DFT results

α-cristobalite SiO2(101) with 4.9 single silanols per nm², after adsorbing 1.2 HCl per nm², 1.63 nm² cell
functional: r2SCAN+rVV10
highest occupied level of the slab (relative to vacuum): -7.35 eV
lowest unoccupied level of the slab (relative to vacuum): -1.76 eV

Si(100)-2×1 with the dangling bond of every dimer atom saturated by one Cl, etch step (*Si)2SiCl2 + HF(g) → (*Si)SiCl2F + *SiH (HF breaking the Si-Si back bond; once the site has reacted with 1 Cl2), computational cell spanning 1.18 nm² in the surface plane
functional: r2SCAN+rVV10
remark: includes the strain of a crowded layer; its k-points omit Γ, so the gap may be too wide
highest occupied level of the slab (before the step, relative to vacuum): -6.17 eV
lowest unoccupied level of the slab (before the step, relative to vacuum): -4.55 eV

initially bare monoclinic HfO2(-111), after replacing 0.8 O per nm² by 2 F each, 1.31 nm² cell
functional: r2SCAN+rVV10
highest occupied level of the slab (relative to vacuum): -6.90 eV
lowest unoccupied level of the slab (relative to vacuum): -2.41 eV